First-principles data

crystal & case & functional & remark & result \\
\hline
amorphous InGaZnO$_{4}$ with a low mass density of 5.24 g cm⁻³ & In atom (bonded to 5 O; 3.74 Å from the defect) at an O vacancy holding one H (charge +1; as H on metal; the missing O was bonded to 1 In, 1 Ga and 1 Zn; nearest metals Ga at 1.5 Å, Zn at 2.4 Å, In at 3.3 Å, Zn at 3.4 Å and Zn at 3.4 Å) & DFT (r2SCAN) & such values missed their lab check, which had only other elements; a learned potential made the glass & ¹¹⁵In NMR quadrupolar coupling parameter C_Q 216 MHz; asymmetry η$_{Q}$ of the quadrupole coupling tensor 0.79 \\
Al adatom on the Al/Li-terminated L1_2 Al$_{3}$Li(111) surface & surface atoms displaced to the lowest-energy structure found in the as-cut cell & PBEsol + transition-state theory with r2SCAN vibrations & the same calculation in r2SCAN missed its lab check on pure metals' adatoms; its lowest form is Al on Li's site plus Li adatom; this form of the face wouldn't be stable in equilibrium & log10 D$_{defect}$ (cm²/s) at 300 °C, ∥ [10-1] -11.8; log10 of the surface mass-transport diffusivity δD (cm³/s) at 100 °C along [10-1], stoichiometric crystal -29.2; log10 of the surface mass-transport diffusivity δD (cm³/s) at 300 °C along [10-1], stoichiometric crystal -22.3; log10 of the surface mass-transport diffusivity δD (cm³/s) at 400 °C along [10-1], stoichiometric crystal -20.4 \\